compound; system; theory; remark; result
a-HfO2 (6.7 OH/nm²); "reaction HfCl4 → HfCl3* + Cl* at a full inhibitor layer of FC6H4NH2 (bound by FC6H4NH2 + OH* → C6H5NF* + H2O; 3.3 per nm²), 1.19 nm² of surface per supercell"; optB88-vdW//r2SCAN+rVV10; "not checked against measurements; one patch of a glass that a learned potential made; the top may be a constrained point on the way into the layer; the top of the way in, as none of the reaction's own was located"; "TS energy relative to separated reactants 0.16 eV; ΔETS = ETS(with inhibitor) − ETS(without inhibitor), best site on each surface 2.16 eV"
bare W(110) surface; "WF6 adsorbed on a full inhibitor layer of butanethiol (bound by BuSH → C4H9S* + ½ H2; 6.1 per nm²), 1.48 nm² of surface per supercell"; transition-state theory on r2SCAN+rVV10; "not checked against measurements; the adsorbed precursor is ionized, so this holds only at about one per cell; with estimated vibrations"; "Arrhenius activation energy of molecular desorption at 400 °C 0.77 eV; log10 of the attempt frequency for molecular desorption in s⁻¹ at 400 °C 15.5; decadic logarithm of the molecular desorption rate constant in s⁻¹ at 250 °C 8.1; decadic logarithm of the molecular desorption rate constant in s⁻¹ at 400 °C 9.7; decadic logarithm of the molecular desorption rate constant in s⁻¹ at 550 °C 10.8"
bare Cu(111); (1,3-cyclohexadiene)(methylcyclopentadienyl)iridium adsorbed, 0.88 nm² cell, gas at 10 Pa; transition-state theory on r2SCAN+rVV10; -; base-10 logarithm of the equilibrium fractional coverage of the intact adsorbate at 250 °C, without reactions -5.2
a-SiO2 (4.1 OH/nm²); "reaction O-[C3H9Si]* + Cu(hfac)2 → O-Cu(hfac)* + [C3H9Si]hfac (Cu(hfac)2 = bis(hexafluoroacetylacetonato)copper) at a full inhibitor layer of (dimethylamino)trimethylsilane (bound by SiMe3(NMe2) + H* → SiC3H9* + C2H7N; 2.8 per nm²), 1.45 nm² supercell, gas pressure 10 Pa"; transition-state theory on optB88-vdW//r2SCAN+rVV10; "not checked against measurements; crowded by its periodic images; one patch of a glass that a learned potential made; the slab has a lower form; with estimated vibrations"; "log10 of the net turnover frequency in s⁻¹ at 150 °C, neglecting competing reactions -19.4; log10 of the net turnover frequency in s⁻¹ at 250 °C, neglecting competing reactions -16.2; log10 of the net turnover frequency in s⁻¹ at 350 °C, neglecting competing reactions -14.1"
bare TiN(100); "reaction MoCl5 → MoCl4* + Cl* at a full inhibitor layer of benzoic acid (bound by PhCOOH → C7H5O2* + ½ H2; 5.6 per nm²), less one molecule per cell,, 1.78 nm² cell"; r2SCAN+rVV10; "not checked against measurements; the top may be a constrained point on the way into the layer"; "TS energy relative to separated reactants 1.04 eV; ΔETS = ETS(with inhibitor) − ETS(without inhibitor), best site on each surface 6.67 eV"
bare Ru(0001) surface; "reaction Ru(acac)3 → Ru(acac)2* + acac* (Ru(acac)3 = tris(acetylacetonato)ruthenium) at a full inhibitor layer of butanethiol (bound by BuSH → C4H9S* + ½ H2; 5.7 per nm²), less one molecule per cell,, 1.57 nm² supercell, gas pressure 10 Pa"; transition-state theory on r2SCAN+rVV10; "not checked against measurements; a structure isn't fully relaxed; a surface atom is drawn up, over an unknown barrier; from a constrained structure, not a true saddle; with estimated vibrations"; "log10 of the attempt frequency for reaction from the adsorbed state in s⁻¹ at 250 °C 8.6; log10 k_fwd (k_fwd in s⁻¹, adsorbed reactant) at 250 °C -51.2"